Calculated properties

TaSiAs (P4/nmm) / r²SCAN / enthalpy of formation: -0.5 eV atom⁻¹
Bi(HSeO3)(SeO3) (Cmc21), (010) surface, ending in O over H, from the bulk band edges / HSE06 / electron affinity: 2.6 eV
Ga2O3 (C2/m), Co migration by the interstitial mechanism, β-phase, charge +3 / r²SCAN (remark: r2SCAN's barrier changed by -0.31 eV from the smaller supercell to the larger, so it may not be converged in the cell's size; At the highest saddle the closed shell isn't the lowest electronic state; If the spin changes on the way, to 4 unpaired electrons, the barrier in r2SCAN in the smaller cell could be as low as 1.05 eV; In r2SCAN, in the smaller cell, this record's own spin lies at only 0.96 eV at the highest saddle of the path with 4 unpaired electrons; If the spin changes on the way, to 2 unpaired electrons, the barrier in r2SCAN could be as low as 0.83 eV; If the spin changes on the way, to 2 unpaired electrons, the barrier in HSE06 could be as low as 0.78 eV; In r2SCAN, in the smaller cell, this record's own spin lies at only 0.80 eV at the highest saddle of the path with 2 unpaired electrons) / migration energy barrier along the [0 1 0] direction: 1.86 eV / diffusion barrier in the (1 0 0) plane (upper limit): 2.58 eV / upper bound to the energy barrier for migration in three dimensions: 2.98 eV
NZP-type RbZr2(PO4)3, aluminum replacing zirconium (AlZr) / r²SCAN with HSE06 band edges (remark: further charges may be stable) / acceptor ionization energy (0/-1): 1.74 eV / (0/-1) defect level below the bottom of the conduction band: 4.59 eV